Xe in Im-3m, No. 229, at 4.5 GPa; HSE06+D3; calculated band gap 7.51 eV; vs measured: Xe (solid, Fm-3m) at ambient pressure: band gap = 9.28 eV (exciton absorption spectrum)
Fe8Co4SiGe3 in P-43m; DFT-HSE06 (remark: doubtful); formation energy from the elements -0.14 eV/atom